Simulation summary

compound  space group  theory  result
Pb2InTe2I  Cmcm  r²SCAN+rVV10  density 7.28 g/cm³; energy above competing phases 47 meV/atom; cohesive energy 3.01 eV/atom
TaAsS2  P-3m1  r²SCAN  density 6.12 g/cm³; energy above competing phases 16 meV/atom; cohesive energy 5.07 eV/atom; states at Fermi level 0.52 per eV per atom
ZnAl4As4Se  R3m  r²SCAN  density 4.01 g/cm³; energy above competing phases 4 meV/atom; cohesive energy 3.65 eV/atom
Mo3N4  P63/m  r²SCAN  density 6.81 g/cm³; energy above competing phases 148 meV/atom; cohesive energy 5.56 eV/atom; states at Fermi level 0.32 per eV per atom
strontium aluminum vanadium oxide (Sr2AlVO6)  Fm-3m  r²SCAN  density 5.30 g/cm³; energy above competing phases 78 meV/atom; cohesive energy 6.01 eV/atom
AlB2-type ThNi2  -  r²SCAN  density 10.68 g/cm³; energy above competing phases 36 meV/atom; cohesive energy 5.45 eV/atom; states at Fermi level 1.08 per eV per atom
NaCa4GaAs2Te3  P2_1/c  r²SCAN+rVV10  density 4.25 g/cm³; energy above competing phases 31 meV/atom; cohesive energy 3.85 eV/atom
cesium gold tin telluride (CsAuSn15Te15)  P1  r²SCAN+rVV10  density 6.49 g/cm³; cohesive energy 3.23 eV/atom; states at Fermi level 0.061 per eV per atom
LuGa3 intermetallic  P6_3/mmc  BEEF-vdW  density 8.33 g/cm³; states at Fermi level 0.26 per eV per atom
Ta2WCo2Au2  I4/mmm  r²SCAN  density 16.34 g/cm³; energy above competing phases 91 meV/atom; cohesive energy 5.77 eV/atom; states at Fermi level 0.59 per eV per atom
yttrium copper tungsten oxide (Y11CuW12O48)  P1  r²SCAN+U  density 7.16 g/cm³; energy above competing phases 99 meV/atom
SrH2Te2O8  P2_1/c  r²SCAN  density 4.95 g/cm³; energy above competing phases -3 meV/atom; cohesive energy 4.04 eV/atom